First-principles data

Compound	Symmetry	Case	Theory	Remark	Result
Ni2SeS3	-	sheet	OFR2	-	ionization potential (IP) 5.40 eV
Ag4TeO4S	P2_13	Fe_Ag defect (6-fold site), 1-in-16 replacement	DFT (PBEsol)	-	lattice parameter a 8.654 Å; average distance from the dopant site to its nearest neighbor 2.010 Å; relative change in mean atomic volume 0.275 %
Co3NiCu2 (11-20) surface	P-6m2	film thickness 6.2 Å	HISS	-	net magnetization 1.15 μ_B/atom
In2Cu2Hf2Se5S	Pm	-	PET-OMat-S (machine-learned potential)	-	mean atomic volume 24.4 Å3/atom
CaNi2 (10-10) surface	P6_3/mmc	film thickness 13.0 Å	HSE06 hybrid DFT	-	average DOS within approximately ±0.2 eV of the Fermi level 0.522 states/eV per atom
Ca6AgGa5	Cmmm	(010) surface, 23.0 Å film	DFT-LDA	-	average DOS within approximately ±0.2 eV of the Fermi level 0.607 states/eV per atom
Na2CdGeO4	I-4	-	mBEEF	doubtful: it includes the strain energy of another functional's geometry	E_form -1.83 eV/atom
Sb6S4Te5	-	neutral Te_S defect (site 1 of 4) in a sheet, 30 atoms per supercell	DFT-LDA	doubtful	EA 4.42 eV
Nb3V8Al	P3m1	Ti substituting for V (site 2 of 4), 1 in 24	r2SCAN+SOC	-	average DOS within approximately ±0.4 eV of the Fermi level 1.105 states/eV per atom
Na2TlBiI6	R3	neutral Vac_I defect (site 1 of 2), 30 atoms per supercell	MVS	-	theoretical largest energy gap near the Fermi level 1.453 eV; theoretical E_LUMO − E_HOMO 1.453 eV
Nb2Mo (001) surface	I4/mmm	film thickness 19.4 Å	DFT (PBEsol)	-	vacuum work function 3.88 eV
MnAlSi	P4/nmm	(100) surface, 9.5 Å film	optB86b-vdW	-	net magnetization 0.64 μ_B/atom
MoWO3	R3c	-	DFT (PBEsol)	-	mean atomic volume 10.4 Å3/atom
MoNi7	P-6m2	neutral Vac_Ni defect (site 1 of 3), 24 atoms per supercell	HSEsol	-	average DOS within approximately ±0.4 eV of the Fermi level 0.630 states/eV per atom
Pt4S3Se5	Pm	sheet, 1 layer	vdW-DF-cx	doubtful	ionization potential (IP) 5.92 eV
KTlAu2Te2	P-3m1	neutral Vac_Tl defect, 24 atoms per supercell	HSE06 hybrid DFT	-	average DOS within approximately ±0.4 eV of the Fermi level 0.113 states/eV per atom